Simulation summary

Pd12InSb3 (space group P4/mmm)
functional: r2SCAN
absorption of a small sphere in water (400 to 700 nm): 14 μm²/μm³
absorption of a small sphere in water (700 to 1350 nm): 3.1 μm²/μm³

Sc6Ru2Bi (space group Immm)
functional: r2SCAN
plasma frequency: 1.62 eV
rms Fermi velocity: 1.53 ×10⁵ m/s
resistivity times mean free path: 32.4 ×10⁻¹⁶ Ω m²
lowest plasma frequency: 1.49 eV
highest plasma frequency: 1.85 eV
resistivity times mean free path along best axis: 28.6 ×10⁻¹⁶ Ω m²

BaHf2F11 (space group Ibam)
functional: r2SCAN
electrons per atom (filled shells, Ba 5p): 5.9
band centre from the Fermi level (filled shells, Ba 5p): -7.82 eV
electrons per atom (filled shells, Hf 5d): 1.4
band centre from the Fermi level (filled shells, Hf 5d): -2.67 eV
electrons per atom (filled shells, F 2p): 5.6
band centre from the Fermi level (filled shells, F 2p): -1.44 eV

CaHgSi (space group Cmcm)
functional: r2SCAN
absorption of a small sphere in water (400 to 700 nm): 17 μm²/μm³
absorption of a small sphere in water (700 to 1350 nm): 8.7 μm²/μm³

Y8SiSe3S3 (space group R-3m)
functional: r2SCAN
colour CIELAB (L*): 66
colour CIELAB (a*): 3
colour CIELAB (b*): 13
colour CIELAB (C*): 13

Sc4ZrIr5 (space group P4/mmm)
functional: r2SCAN
states at the Fermi level per eV per atom of its element (Sc 3d): 0.16
states at the Fermi level per eV per atom of its element (Zr 4d): 0.67
states at the Fermi level per eV per atom of its element (Ir 5d): 0.27

La2ZnGa4Al3 (space group P-4m2)
functional: r2SCAN
electrons per atom (filled shells, La 5d): 2.2
band centre from the Fermi level (filled shells, La 5d): -2.79 eV
electrons per atom (filled shells, La 4f): 0.2
band centre from the Fermi level (filled shells, La 4f): -1.52 eV
electrons per atom (filled shells, Zn 3d): 9.9
band centre from the Fermi level (filled shells, Zn 3d): -7.84 eV

K3Bi2PuS6 (space group C2/m)
functional: r2SCAN+rVV10
electron effective mass: 13.00 m_e

CaMgOS (space group Pca21)
functional: r2SCAN
calculated least direct gap: 3.47 eV

CaAlIrO6 (space group P-31c)
functional: r2SCAN
field gradient Vzz (Ca): -1.87 ×10²¹ V/m²
field gradient's asymmetry (Ca): 0.43
quadrupole coupling size (Ca): 1.85 MHz
highest NQR line (Ca): 0.388 MHz
field gradient Vzz (Al): 0.48 ×10²¹ V/m²
field gradient's asymmetry (Al): 0.97

MgFeZn (space group Imma)
functional: r2SCAN
field gradient Vzz (Zn): -7.68 ×10²¹ V/m²
field gradient's asymmetry (Zn): 0.28
quadrupole coupling size (Zn): 22.6 MHz
highest NQR line (Zn): 6.69 MHz

Y2Cu4Zn5 (space group Immm)
functional: r2SCAN
nearest neighbours (Cu–Zn): 2.48 Å
nearest neighbours (Zn–Zn): 2.50 Å
nearest neighbours (Y–Cu): 2.81 Å

Sr3Ni7B2 (space group R-3m)
functional: r2SCAN
states at the Fermi level: 0.22 per eV per atom

Cu2ZrSeS2 (space group C2/m)
functional: r2SCAN
elastic constant (C11): 128 GPa
elastic constant (C12): 43.5 GPa
elastic constant (C13): 43.9 GPa
elastic constant (C22): 127 GPa
elastic constant (C23): 40.7 GPa
elastic constant (C33): 81.3 GPa

Y6PtSe2S3 (space group C2/m)
functional: r2SCAN
mean Bader charge (Y): 1.76 e
mean Bader charge (Pt): -2.41 e
mean Bader charge (Se): -1.57 e
mean Bader charge (S): -1.67 e

Hg2Ga2Br7 (space group Cm)
functional: r2SCAN+rVV10
states at the Fermi level: 0.31 per eV per atom

NaTiVS4 (space group Cm)
functional: r2SCAN
quadrupole coupling size (Ti): 10.2 MHz
highest NQR line (Ti): 2.19 MHz
field gradient Vzz (V): -6.69 ×10²¹ V/m²
field gradient's asymmetry (V): 0.50
quadrupole coupling size (V): 8.41 MHz
highest NQR line (V): 1.76 MHz

UH12C8O6 (space group P-1)
functional: r2SCAN+rVV10
mean Bader charge (U): 3.09 e
mean Bader charge (H): 0.02 e
mean Bader charge (C): 0.43 e
mean Bader charge (O): -1.13 e

ScRuRhIn (space group Pmmm)
functional: r2SCAN
unscreened plasma energy of free electrons: 4.66 eV
least unscreened plasma energy over polarisations: 4.55 eV
lowest plasmon: 12.54 eV
sunlight absorbed by an opaque piece: 48 %
daylight through a 10 nm film: 27 %
width of hyperbolic range: 0.00 eV

Ag4TeO5 (space group I4/m)
functional: r2SCAN shifted to the HSE06 gap
calculated onset above band gap: 0.14 eV
onset of direct absorption at 10 per μm: 1.68 eV
direct absorption at 589 nm: 21 per μm
efficiency of an ideal solar cell 0.5 μm thick by direct absorption: 25.3 %

Y2ZrRhPt2Zn3 (space group Amm2)
functional: r2SCAN
plasma frequency: 3.48 eV
rms Fermi velocity: 3.79 ×10⁵ m/s
resistivity times mean free path: 17.0 ×10⁻¹⁶ Ω m²
lowest plasma frequency: 2.72 eV
highest plasma frequency: 4.54 eV
resistivity times mean free path along best axis: 9.77 ×10⁻¹⁶ Ω m²

bismuth vanadium tetraoxide (space group Pbcn)
functional: r2SCAN
hole mass (along c): 0.61 m_e
hole mass (along b): 1.4 m_e
hole mass (along a): 3.2 m_e

NiSn4 (space group Ccce)
functional: r2SCAN
interband ε2 (3 eV): 18
interband ε2 (5 eV): 4.9

TaNbVMo (space group Imm2)
functional: r2SCAN
reflectance (450 nm): 56 %
reflectance (550 nm): 57 %
reflectance (633 nm): 58 %
reflectance (650 nm): 59 %